Simulation summary

non-crystalline HfO$_2$ with 6.7 surface OH groups per square nanometer, reaction Hf(NMe2)4 → HfC8H24N4(H)* (in which the surface's O-H bond parts, with what it took from the surface in brackets; Hf(NMe2)4 = tetrakis(dimethylamido)hafnium), in-plane cell area 1.19 nm², pressure of the gas 10 Pa; transition-state theory on ωB97M-V//r²SCAN+rVV10 (remark: r2SCAN+rVV10 missed its lab check on sticking probabilities; from a constrained structure, not a true saddle; includes a rearrangement of the surface; one patch of a glass that a learned potential made; the product can fall back, so it assumes a further step that takes 1 s; with estimated vibrations); lg(r$_{net}$ / s⁻¹) per site, competing pathways excluded, T = 150 °C 4.1; lg(r$_{net}$ / s⁻¹) per site, competing pathways excluded, T = 250 °C 4.1; lg(r$_{net}$ / s⁻¹) per site, competing pathways excluded, T = 350 °C 3.7; lg(r$_{net}$ / s⁻¹) per site, competing pathways excluded, T = 450 °C 0.6
non-crystalline SiO$_2$ with 4.1 surface OH groups per square nanometer, reaction O-H* + MoCl5 → O-MoCl4* + HCl at a full inhibitor layer of pivalic acid (bound by tBuCOOH + OH* → C5H9O2* + H2O; 2.8 per nm²), in-plane cell area 1.45 nm², pressure of the gas 10 Pa; transition-state theory on HSE06-D3(BJ)//r²SCAN+rVV10 (remark: not checked against measurements; one patch of a glass that a learned potential made; the slab has a lower form; with estimated vibrations); lg(r$_{net}$ / s⁻¹) per site, competing pathways excluded, T = 250 °C -10.4; lg(r$_{net}$ / s⁻¹) per site, competing pathways excluded, T = 400 °C -8.2; lg(r$_{net}$ / s⁻¹) per site, competing pathways excluded, T = 550 °C -6.8
bare TiN(100) surface, reaction MoCl5 → MoCl4* + Cl* at a full inhibitor layer of HCOOH (bound by HCOOH → CHO2* + ½ H2; 5.6 per nm²), in-plane cell area 1.78 nm², pressure of the gas 10 Pa; transition-state theory on rev-vdW-DF2//r²SCAN+rVV10 (remark: not checked against measurements; a product has no bond to the surface, and might desorb; each molecule is taken to wait as the bound ion; its electronic state is in doubt; no saddle was found; the adsorbed precursor is ionized, so this holds only at about one per cell; the product can fall back, so it assumes a further step that takes 1 s; the products lie above the transition state; with estimated vibrations); lg(r$_{net}$ / s⁻¹) per site, competing pathways excluded, T = 250 °C -22.6; lg(r$_{net}$ / s⁻¹) per site, competing pathways excluded, T = 400 °C -20.9; lg(r$_{net}$ / s⁻¹) per site, competing pathways excluded, T = 550 °C -19.8
a-Si$_3$N$_4$ surface at coverages of 4.3 nm⁻² for F and 4.3 nm⁻² for NH, reaction Mo(CO)6 → Mo(CO)5* + CO, in-plane cell area 1.16 nm², pressure of the gas 10 Pa; transition-state theory on r²SCAN+rVV10 (remark: this method missed its lab check on sticking probabilities; its edge-sharing tetrahedra may be unusually reactive; one patch of a glass that a learned potential made; the slab has a lower form); lg(r$_{net}$ / s⁻¹) per site, competing pathways excluded, T = 150 °C -9.6; lg(r$_{net}$ / s⁻¹) per site, competing pathways excluded, T = 250 °C -7.7; lg(r$_{net}$ / s⁻¹) per site, competing pathways excluded, T = 350 °C -6.4; lg(r$_{net}$ / s⁻¹) per site, competing pathways excluded, T = 450 °C -5.5
clean (0001) facet of Ru, reaction Hf(NMe2)4 → C8H23HfN4* + H* (by C-H scission; Hf(NMe2)4 = tetrakis(dimethylamido)hafnium) at a full inhibitor layer of ethanol (bound by EtOH → C2H5O* + ½ H2; 5.7 per nm²), less one molecule per cell,, in-plane cell area 1.57 nm², pressure of the gas 10 Pa; transition-state theory on optB88-vdW//r²SCAN+rVV10 (remark: not checked against measurements; an unconfirmed saddle; assumes that the H is carried off; the inhibitors move aside, over an unknown barrier; with estimated vibrations); lg(r$_{net}$ / s⁻¹) per site, competing pathways excluded, T = 150 °C -5.7; lg(r$_{net}$ / s⁻¹) per site, competing pathways excluded, T = 250 °C -5.9; lg(r$_{net}$ / s⁻¹) per site, competing pathways excluded, T = 350 °C -6.0
amorphous Al2O3 with 7.2 OH per nm², reaction O-H* + AlMe2(OiPr) → O-AlMe2* + iPrOH (AlMe2(OiPr) = isopropoxodimethylaluminium) at a full inhibitor layer of (dimethylamino)trimethylsilane (bound by SiMe3(NMe2) + H* → SiC3H9* + C2H7N; 2.7 per nm²), less one molecule per cell,, 1.11 nm² cell, gas at 10 Pa; transition-state theory on ωB97M-V//r²SCAN+rVV10 (remark: not checked against measurements; one patch of a glass that a learned potential made; the slab has a lower form; with estimated vibrations); lg(r$_{net}$ / s⁻¹) per site, competing pathways excluded, T = 150 °C 4.4; lg(r$_{net}$ / s⁻¹) per site, competing pathways excluded, T = 250 °C 4.3; lg(r$_{net}$ / s⁻¹) per site, competing pathways excluded, T = 350 °C 4.3
clean (110) facet of Mo, reaction Mo(CO)6 → Mo(CO)5* + CO* at a full inhibitor layer of HCOOH (bound by HCOOH → CHO2* + ½ H2; 7.2 per nm²), in-plane cell area 1.54 nm², pressure of the gas 10 Pa; transition-state theory on r²SCAN+rVV10 (remark: not checked against measurements; the inhibitors move aside, over an unknown barrier; with estimated vibrations); lg(r$_{net}$ / s⁻¹) per site, competing pathways excluded, T = 150 °C -34.8; lg(r$_{net}$ / s⁻¹) per site, competing pathways excluded, T = 250 °C -28.8; lg(r$_{net}$ / s⁻¹) per site, competing pathways excluded, T = 350 °C -24.8
hydroxylated monoclinic ZrO2(-111), with 4.5 bridging OH per nm², reaction [C6H5N]H* + Ru(EtCp)2 → [C6H5N]Ru(EtCp)* + EtCpH (Ru(EtCp)2 = bis(ethylcyclopentadienyl)ruthenium) at a full inhibitor layer of aniline (bound by aniline + OH* → C6H6N* + H2O; 2.3 per nm²), less one molecule per cell,, 1.33 nm² cell, gas at 10 Pa; transition-state theory on ωB97M-V//r²SCAN+rVV10 (remark: not checked against measurements; with estimated vibrations); lg(r$_{net}$ / s⁻¹) per site, competing pathways excluded, T = 150 °C -28.1; lg(r$_{net}$ / s⁻¹) per site, competing pathways excluded, T = 250 °C -22.3; lg(r$_{net}$ / s⁻¹) per site, competing pathways excluded, T = 350 °C -19.0
bare Cu(111), reaction Hf(NMe2)4 → C8H23HfN4* + H* (by C-H scission; Hf(NMe2)4 = tetrakis(dimethylamido)hafnium) at a full inhibitor layer of CF3COOH (bound by CF3COOH → C2O2F3* + ½ H2; 6.1 per nm²), less one molecule per cell,, 1.48 nm² cell, gas at 10 Pa; transition-state theory on rev-vdW-DF2//r²SCAN+rVV10 (remark: not checked against measurements; assumes that the H is carried off; with estimated vibrations); lg(r$_{net}$ / s⁻¹) per site, competing pathways excluded, T = 150 °C -3.1; lg(r$_{net}$ / s⁻¹) per site, competing pathways excluded, T = 250 °C -3.5; lg(r$_{net}$ / s⁻¹) per site, competing pathways excluded, T = 350 °C -3.8
bare W(110), reaction [C4H12NSi]* + Hf(NMe2)4 → NMe2* + [C4H12NSi]Hf(NMe2)3* (Hf(NMe2)4 = tetrakis(dimethylamido)hafnium) at a full inhibitor layer of bis(dimethylamino)dimethylsilane (bound by SiMe2(NMe2)2 → SiC4H12N* + C2H6N*; 1.3 per nm²), 1.48 nm² cell, gas at 10 Pa; transition-state theory on rev-vdW-DF2//r²SCAN+rVV10 (remark: not checked against measurements; from a constrained structure, not a true saddle; the final products' energy is unknown; with estimated vibrations); lg(r$_{net}$ / s⁻¹) per site, competing pathways excluded, T = 150 °C -36.2; lg(r$_{net}$ / s⁻¹) per site, competing pathways excluded, T = 250 °C -30.6; lg(r$_{net}$ / s⁻¹) per site, competing pathways excluded, T = 350 °C -26.7